Calculated properties

According to rev-vdW-DF2, MoO2I2* → MoO2I* + I* on Mo(321) precovered with 16.2 B/nm² (surface cell area 1.11 nm²) (remark: this method missed its lab check on clean surfaces' barriers; it may split as it lands; the search may have missed a lower arrangement of the layer; no saddle was found on the path) has an E_max(proposed path) − E(adsorbed reactant) of 0.15 eV.

At the rev-vdW-DF2 level, NiCp(NO) adsorbed on Si-terminated NiSi2(111) precovered with 5.2 CH3 per nm² (surface cell area 1.15 nm²) shows an adsorbate net charge from Bader charge analysis of -1.73 e, a work function change upon adsorption, ΔΦ of 0.00 eV and a wavenumber of the stiffest harmonic adsorbate mode of 3169 cm⁻¹.

At the harmonic transition-state theory on RPBE//rev-vdW-DF2 level, the reaction TiO(CH3CH(CH3)O)3* → Ti(CH3CH(CH3)O)3* + O* on N/Ti-terminated TiN(100) (remark: a lower minimum than the products' lies just after the saddle) shows a lg(k_rev/s⁻¹) at 300 °C, site-normalised, unit coverages of 3.8.

According to rev-vdW-DF2, SiF on Si-terminated tetragonal WSi2(112) with 16.9 preadsorbed Si atoms/nm² (surface cell area 1.24 nm²) (remark: the surface itself rearranges; the layer rearranges into a lower form than its reference) has a shortest bond between an Si atom of the adsorbate and an Si atom of the surface of 2.31 angstrom and an internal F-Si bond length of the adsorbate of 1.63 angstrom.

At the r2SCAN+rVV10 on r2SCAN geometries level, the recoil ejection of H from the surface of hydrogen-terminated silicon (111) surface with one H on each topmost atom (1.15 nm² cell at 0 K, topmost H with 1 H-Si bond to the surface, kick at 25° from the outward normal and a random open azimuth) (remark: the same calculation in r2SCAN missed its lab check on differences between elements' cohesive energies) shows a single-point removal energy of neutral H with no geometry optimization of 3.52 eV.

According to ωB97M-V/SMD//B3LYP-D4, the second transition state in the aqueous cleavage of the Si-N bond of Si(CH3)2(NH2)-NHSiH3 (a cluster model of SiCN) by HO2⁻ (keeping its O-O bond) (3 further explicit waters, etchant at 1 mol/L, associative path; at this point: Si-N breaks and H transfer) has a WBI(Si–N_leaving) of 0.43, an IAO-derived charge of the silicon center of 1.55 e and an intrinsic atomic orbital (IAO) charge of the departing nitrogen of -1.03 e.

At the r2SCAN+rVV10//rev-vdW-DF2 level, adsorbed Ni(CH2CHCH2)2 on NiSi(111) (mixed Ni/Si termination, I precoverage 5.2 nm⁻²) (surface cell area 1.16 nm²) (remark: a rough estimate, and no saddle) shows an energy required to push the molecule through the adsorbed layer, relative to the gas of 0.28 eV.

According to CCSD(T)//ωB97X-D3(BJ), the gas-phase dissociative electron attachment e⁻ + GeMe2(iPr) → GeMe2 + iPr⁻ (remark: not checked against measurements; a structure keeps a stray imaginary mode) has a 0 K thermochemical limit for the reaction of 2.06 eV.

According to HISS, oxygen interstitial in melt-quenched amorphous InGaZnO4 (270 K/ps) (at a site where it rests at charge 0 as a peroxide ion, with O bonded to Ga at 1.84 Å, Zn at 2.01 Å, and O bonded to In at 2.13 Å) (remark: a learned potential made the glass; not checked against measurements, and a related check on crystals missed; a single hole may be bound too weakly; one site in one model; a lower form of another sort isn't counted) has a double acceptor level (-/2-) below Ec of 1.94 eV and a double acceptor level (-/2-) above Ev of 1.25 eV.

According to r²SCAN, tetragonal titanium aluminide in P4/mmm, tetragonal (L1₀, uniaxial tension along [110], other stresses relaxed) has a d(Ti–Ti) (most elongated Ti–Ti bond, tensile strain ε = 0%) of 2.811 angstrom, a d(Ti–Ti) (most elongated Ti–Ti bond, tensile strain ε = 1%) of 2.839 angstrom, a d(Ti–Ti) (most elongated Ti–Ti bond, tensile strain ε = 2.5%) of 2.881 angstrom and a d(Ti–Ti) (most elongated Ti–Ti bond, tensile strain ε = 5%) of 2.951 angstrom.

At the GGA-PBEsol level, P42/nmc tetragonal HfO2:C (1.56% of anion sites) with charge-compensating V_O (1.56% of O sites) (no external stress, supercell composition Hf32CO62) (remark: not checked against measurements; the tetragonal cell is distorted, and is tetragonal only on average; the cell is held, and may deform if free) shows a mean electronic dielectric constant of 5.29.

At the harmonic transition-state theory on optB88-vdW//rev-vdW-DF2 level, the reaction CH3CH(CH3)NCHCH3* → CH3CH(CH3)NCCH3* + H* on Al-terminated Ni2Al3(10-11) (remark: the same calculation in rev-vdW-DF2 missed its lab check on barriers) shows a log10 of the forward rate constant in s⁻¹ at 200 °C of 9.3, a log10 of the forward rate constant in s⁻¹ at 300 °C of 10.0, a log10 of the forward rate constant in s⁻¹ at 400 °C of 10.5, a lg(k_rev/s⁻¹) at 300 °C, site-normalised, unit coverages of 9.0 and a log10 of the reactive sticking probability at 300 °C of 0.0.